Calculated properties

compound & symmetry & functional & result \\
\hline
UMg$_2$Li$_3$S$_6$ & C2/m, #12 & DFT (r2SCAN) & ⟨V$_{Bader}$⟩(Li) 3.8 Å3; ⟨V$_{Bader}$⟩(Mg) 5.7 Å3; ⟨V$_{Bader}$⟩(U) 17.7 Å3; ⟨V$_{Bader}$⟩(S) 30.2 Å3 \\
ZrMnLi$_2$S$_4$ & P2/m, #10 & DFT (r2SCAN) & ⟨V$_{Bader}$⟩(Li) 3.7 Å3; ⟨V$_{Bader}$⟩(Mn) 11.3 Å3; ⟨V$_{Bader}$⟩(Zr) 12.3 Å3; ⟨V$_{Bader}$⟩(S) 28.0 Å3 \\
NpAm2O6 & P-3m1 & r2SCAN+U & ⟨V$_{Bader}$⟩(Np) 15.2 Å3; ⟨V$_{Bader}$⟩(Am) 15.3 Å3; ⟨V$_{Bader}$⟩(O) 12.0 Å3 \\
SnVP$_2$O$_8$ & P2$_1$/m, #11 & r2SCAN+U & ⟨V$_{Bader}$⟩(Sn) 10.1 Å3; ⟨V$_{Bader}$⟩(V) 10.5 Å3; ⟨V$_{Bader}$⟩(P) 2.8 Å3; ⟨V$_{Bader}$⟩(O) 14.7 Å3 \\
PtLaP & I4$_1$md, #109 & DFT (r2SCAN) & ⟨V$_{Bader}$⟩(La) 20.5 Å3; ⟨V$_{Bader}$⟩(Pt) 23.4 Å3; ⟨V$_{Bader}$⟩(P) 19.8 Å3 \\
Au$_5$Rh$_2$Ba$_{12}$ & C2/m, #12 & DFT (r2SCAN) & ⟨V$_{Bader}$⟩(Ba) 40.0 Å3; ⟨V$_{Bader}$⟩(Rh) 41.0 Å3; ⟨V$_{Bader}$⟩(Au) 52.8 Å3 \\
Ti$_4$GePN$_2$ & P$\bar{6}$m2, #187 & DFT (r2SCAN) & ⟨V$_{Bader}$⟩(Ti) 9.0 Å3; ⟨V$_{Bader}$⟩(Ge) 21.5 Å3; ⟨V$_{Bader}$⟩(P) 18.6 Å3; ⟨V$_{Bader}$⟩(N) 11.8 Å3 \\
Cs2MgPo2 & Ibam & r2SCAN+rVV10 & ⟨V$_{Bader}$⟩(Cs) 43.8 Å3; ⟨V$_{Bader}$⟩(Mg) 8.0 Å3; ⟨V$_{Bader}$⟩(Po) 67.4 Å3 \\